First-principles data

Q: What does r²SCAN give for Rh5Cd in P4/mmm?
A: The lowest Γ-point phonon frequency excluding acoustic modes (imaginary reported as negative) is 81.61 cm-1.

Task: estimate the GGA-PBEsol result for CuAuCa2 in Amm2.
Answer: lowest Γ-point phonon frequency excluding acoustic modes (imaginary reported as negative) 91.63 cm-1, electron-phonon coupling constant λ 0.221 and conduction-electron mean free path at 300 K 13.68 nm